First-principles data

Within r²SCAN, ordered In-for-Al substitution (1 per 8 Al sites) in aluminum nitride (AlN) (P6₃mc, No. 186) (hexagonal wurtzite, P3m1-symmetric Al₇InN₈ cell with no net charge, stretched along [0001], free of lateral and shear stress) is found to have a strain energy (at 14% tensile strain) of 202.2 meV/atom and a strain energy (at 15% tensile strain) of 227.7 meV/atom.
An ordered alloy with Sn on 1 of 8 Ge sites in Ge (Fd-3m) (neutral Ge7Sn cell of symmetry P-43m, in tension along [111], other stresses relaxed) was studied in r²SCAN, where its strain energy (at 15% tensile strain) equals 173.7 meV/atom, its strain energy (at 17.5% tensile strain) equals 221.4 meV/atom and its strain energy (at 20% tensile strain) equals 268.5 meV/atom.
TiN (Fm-3m) (in biaxial tension in (100), equal strains in the plane, free along its normal) was studied in r²SCAN (remark: past the first instability in r2SCAN), where its strain energy (at 18% biaxial strain) equals 688.4 meV/atom and its strain energy (at 20% biaxial strain) equals 793.9 meV/atom.
Within r²SCAN, gallium(III) arsenide (GaAs) (F-43m, No. 216) (shear plane (111), shear direction [11-2], remaining stresses zero) is found to have a strain energy (at 42% shear strain) of 290.5 meV/atom and a strain energy (at 45.5% shear strain) of 323.1 meV/atom.
Within r²SCAN, gallium(III) nitride (GaN) (P6₃mc, No. 186) (wurtzite, (10-11)[-12-10] shear, all other stress components relaxed) is found to have a strain energy (at 21% shear strain) of 162.3 meV/atom, a strain energy (at 24.5% shear strain) of 216.0 meV/atom, a strain energy (at 28% shear strain) of 274.4 meV/atom, a strain energy (at 31.5% shear strain) of 335.1 meV/atom, a strain energy (at 33.2% shear strain) of 365.2 meV/atom and a strain energy (at 35% shear strain) of 393.7 meV/atom.
indium(III) phosphide (InP) (F-43m, No. 216) (under uniaxial tension along [221], all other stress components relaxed) was studied in r²SCAN, where its strain energy (at 15% tensile strain) equals 148.1 meV/atom, its strain energy (at 17.5% tensile strain) equals 191.1 meV/atom, its strain energy (at 20% tensile strain) equals 235.4 meV/atom and its strain energy (at 22.5% tensile strain) equals 279.2 meV/atom.
Within r²SCAN, magnesia (MgO) (Fm-3m, No. 225) (shear plane (110), shear direction [001], remaining stresses zero) (remark: past the first instability in r2SCAN) is found to have a strain energy (at 31.5% shear strain) of 461.9 meV/atom, a strain energy (at 33.8% shear strain) of 529.5 meV/atom, a strain energy (at 35% shear strain) of 567.7 meV/atom, a strain energy (at 36.8% shear strain) of 623.0 meV/atom and a strain energy (at 38.5% shear strain) of 676.0 meV/atom.
lithium tantalate (LiTaO₃) (R3c, No. 161) (LiNbO₃ prototype, fully relaxed shear in the (0001)[-1100] slip system) was studied in r²SCAN (remark: past the first instability in r2SCAN), where its strain energy (at 17.5% shear strain) equals 92.7 meV/atom, its strain energy (at 18.4% shear strain) equals 100.6 meV/atom, its strain energy (at 19.2% shear strain) equals 107.8 meV/atom, its strain energy (at 21% shear strain) equals 122.6 meV/atom and its strain energy (at 24.5% shear strain) equals 153.1 meV/atom.